Computed values

Task: estimate the HSEsol result for PuSb2 [Cmce].
Answer: magnetization M 1.7 μ_B/atom

Task: estimate the HSE result for Br6 Ir1 K2(001) [C2/m, monoclinic] (5.9 Å thick film) (remark: doubtful).
Answer: calculated Eg 1.1 eV